Computed values

formula  space group  case  theory  result
La₆As₅Te  C2/m, no. 12  -  r2SCAN+rVV10  density of states at the Fermi level with spin-orbit coupling 0.21 per eV per atom
In₈Ir₂Ba  C2/m, no. 12  -  r2SCAN  spectral width of the hyperbolic regime 0.00 eV; average interband dielectric loss factor ε″ over the 800–2500 nm band 34
La3Re2O10  C2/m  -  r2SCAN  maximum sphere-projected spin moment 0.16 Bohr magnetons
Na2SrZn2O4  C2/m  -  r2SCAN  mean atomic volume 14.5 Å^3/atom
SnCaCl₆  C2/m, no. 12  -  r2SCAN+rVV10  5s-projected electron count per Sn site in the occupied bands 1.0; centroid of the occupied Sn 5s PDOS (E_VBM = 0) -7.89 eV; 5p-projected electron count per Sn site in the occupied bands 1.7; 3p-projected electron count per Cl site in the occupied bands 5.5; centroid of the occupied Cl 3p PDOS (E_VBM = 0) -1.37 eV
RuLa₂Si  Amm2, no. 38  -  r2SCAN  mean atomic volume 25.2 Å^3/atom
AlSBr  C2/m, no. 12  -  r2SCAN+rVV10  hole mass along the b-axis 0.56 m_0; hole mass 5° off the ab-plane normal 22 m_0; effective hole mass along a direction 5° from the a axis 39 m_0
In₃Rh₄Sc  I4/mmm, no. 139  -  r2SCAN  real part ε1 of the complex permittivity for 633 nm light 5.3; ε2 at 633 nm 18
SrKP  Pnma, no. 62  -  HSE06  calculated energy band gap 2.28 eV
Al₉Ni₂Sr  I4₁/amd, no. 141  -  r2SCAN  ε″ (interband, 0.5 eV) 140; ε″ (interband, 0.75 eV) 78; ε″ (interband, 1 eV) 56; ε″ (interband, 1.25 eV) 50; ε″ (interband, 1.5 eV) 40; ε″ (interband, 2 eV) 27
IrFeCaSi₂  I4̄m2, no. 119  193Ir Mössbauer spectrum  r2SCAN  Ir isomer shift δ (vs. Ir metal) 0.40 mm/s
La2Sn3Bi3  Pmmm  -  r2SCAN+rVV10  N_5d(EF) of La in states/(eV·La atom) 0.48; N_4f(EF) of La in states/(eV·La atom) 0.21; N_5s(EF) of Sn in states/(eV·Sn atom) 0.094; N_5p(EF) of Sn in states/(eV·Sn atom) 0.53; N_6s(EF) of Bi in states/(eV·Bi atom) 0.044; N_6p(EF) of Bi in states/(eV·Bi atom) 0.50